Formula; Space group; System; Functional; Remark; [010] migration barrier ΔE_mig without zero-point vibrational energy (ZPVE) [eV]; Diffusion barrier along [010] with r2SCAN zero-point correction [eV]
iridium monosilicide; Pnma; interstitial Ar (Ar(i)) diffusion, via a kick-out step in which Ar replaces a lattice Si atom; r2SCAN+rVV10 on rescaled r2SCAN geometries; "not checked against measurements; the small cell strains the interstitial, raising its energy; the small cell strains the saddle, raising its energy; a lower path may have been missed"; 2.31; 2.30